Calculated properties

Compound & Space group & Case & observed & Method & Average lattice thermal conductivity at room temperature from the Boltzmann transport equation with a machine-learned potential [W/(m·K)] & κph at room temperature along the most thermally conductive direction, from the BTE using a machine learning potential (MLP) [W/(m·K)] & Lattice thermal conductivity along the least conductive direction at room temperature (BTE, machine-learned potential) [W/(m·K)] & MLIP-based Boltzmann-transport lattice thermal conductivity anisotropy (highest/lowest direction) at room temperature & Tr(κL)/3 of the isotope-pure crystal at room temperature from the phonon Boltzmann equation with an ML interatomic potential [W/(m·K)] & Mean ratio of phonon linewidth to phonon frequency at room temperature from the Boltzmann equation with MLIP force constants [%] \\
\hline
ScGaO3 & C2/m & temperature: 300 & - & Boltzmann equation in PET-MAD (on a structure that the potential relaxed and DFT didn't) & 19.40 & 28.50 & 13.3 & 2.14 & 19.60 & 1.1 \\
SnO2 & C2/m & temperature: 300 & SnO2 (P42/mnm): thermal conductivity 30.4 W/(m K) (328 K) & Boltzmann equation in PET-MAD, on a structure that the potential relaxed and DFT didn't & 27.70 & 46.35 & 15.04 & 3.08 & 28.87 & 0.7 \\
tetragonal zirconium nitride iodide & P42/nmc & temperature: 300 & - & Boltzmann equation in PET-MAD, on a structure that the potential relaxed and DFT didn't & 6.95 & 10.23 & 0.37 & 27.70 & 6.99 & 2.2 \\
monoclinic Sr2LaSbO6 & P21/c & temperature: 300 & - & Boltzmann equation in PET-MAD, on a structure that the potential relaxed and DFT didn't & 2.05 & 2.33 & 1.79 & 1.30 & 2.05 & 3.4 \\
orthorhombic CsGaSBr2 & Pca21 & temperature: 300 & - & Boltzmann equation in PET-MAD, on a structure that the potential relaxed and DFT didn't & 0.31 & 0.54 & 0.18 & 3.06 & 0.32 & 5.5 \\
marcasite-type osmium diantimonide & - & temperature: 300 & - & Boltzmann equation in PET-MAD, on a structure that the potential relaxed and DFT didn't & 20.67 & 23.30 & 18.34 & 1.27 & 21.21 & 0.3 \\
orthorhombic HgPbAs6P8 & Pnma & temperature: 300 & - & Boltzmann equation in PET-MAD, on a structure that the potential relaxed and DFT didn't & 1.00 & 2.40 & 0.28 & 8.49 & 1.00 & 2.4 \\
orthorhombic MgZnNI & Pmma & temperature: 300 & - & Boltzmann equation in PET-MAD, on a structure that the potential relaxed and DFT didn't & 5.22 & 8.98 & 1.46 & 6.15 & 5.42 & 2.6 \\
orthorhombic Ba2CdP2 & Ibam & temperature: 300 & - & Boltzmann equation in PET-MAD, on a structure that the potential relaxed and DFT didn't & 1.13 & 1.43 & 0.85 & 1.68 & 1.13 & 4.2 \\
triclinic La2HgS2Br4 & P-1 & temperature: 300 & - & Boltzmann equation in PET-MAD, on a structure that the potential relaxed and DFT didn't & 0.98 & 1.46 & 0.62 & 2.33 & 0.98 & 4.1 \\
scheelite-type lead(II) tungstate & I41/a & temperature: 300 & - & Boltzmann equation in PET-MAD, on a structure that the potential relaxed and DFT didn't & 1.34 & 1.38 & 1.26 & 1.10 & 1.34 & 5.2 \\
tetragonal RbSrBi & P4/nmm & temperature: 300 & - & Boltzmann equation in PET-MAD, on a structure that the potential relaxed and DFT didn't & 0.72 & 0.85 & 0.45 & 1.88 & 0.72 & 4.3 \\